Calculated properties

Q: What does r2SCAN meta-GGA give for Y₂Ga₉Sn [P4/mmm, No. 123]?
A: The absorption cross section per particle volume (C_abs/V) for a small sphere immersed in water, 400 to 700 nm is 7.0 μm²/μm³ and the absorption cross section per particle volume (C_abs/V) for a small sphere immersed in water, 700 to 1350 nm is 1.7 μm²/μm³.

Task: estimate the r2SCAN meta-GGA result for Y₃Pt₂Ge₄ [C2/m, No. 12].
Answer: absorption cross section per particle volume (C_abs/V) for a small sphere immersed in water, 400 to 700 nm 17 μm²/μm³ and absorption cross section per particle volume (C_abs/V) for a small sphere immersed in water, 700 to 1350 nm 6.9 μm²/μm³

Q: What does r2SCAN meta-GGA give for ZrZn3 [Pmmn]?
A: The absorption cross section per particle volume (C_abs/V) for a small sphere immersed in water, 400 to 700 nm is 18 μm²/μm³ and the absorption cross section per particle volume (C_abs/V) for a small sphere immersed in water, 700 to 1350 nm is 6.8 μm²/μm³.

Task: estimate the r2SCAN meta-GGA result for ScTiPd₂ [Fm-3m, No. 225].
Answer: absorption cross section per particle volume (C_abs/V) for a small sphere immersed in water, 400 to 700 nm 27 μm²/μm³ and absorption cross section per particle volume (C_abs/V) for a small sphere immersed in water, 700 to 1350 nm 4.8 μm²/μm³